| Formula | Case | Functional | Remark | Isotropic C-13 hyperfine coupling of the atom with the most spin (charge state -1) [MHz] |
|---|---|---|---|---|
| V_Si near the interface of SiO2 on the 4H polytype of SiC, (11-20) face | interface 1, site 0.7 Å inside 4H-SiC, with 3 C and 1 O nearest neighbours bonded | HSE06 | one site in one model; the defect moves or rebonds away from this site; its rebonding leaves an atom further out short of a bond; this method missed its lab check | 105.6 |